Compound; Symmetry; Functional; Average volume per atom [Å³/atom]
V3Fe4Ga; Pmmm, no. 47; PET-OMat-S (machine-learned potential); 12
La4AlIn3O4; I4mm, no. 107; MACE-MPA-0 (machine-learned potential); 23
NpOs2Si2; I4/mmm, no. 139; r²SCAN; 17
Hf2Zr4GaSb2; Amm2, no. 38; r²SCAN; 22
NbV2; P63/mmc, no. 194; GGA-PBEsol; 15
Cd2Si2SbPAs2; C2, no. 5; r²SCAN; 25
Ga3Al2As2P3; F222, no. 22; GGA-PBEsol; 21
CaCd3Zn2N2As2; Pm, no. 6; PET-MAD-S 1.6 (machine-learned potential); 18